First-principles data

Ga4TeSe3 [P3m1] / PBE / electron effective mass 0.09 mₑ
ScBiAl₂O₆ [#123] / MACE-MPA-0 (machine-learned potential) / average volume per atom 10 Å^3/atom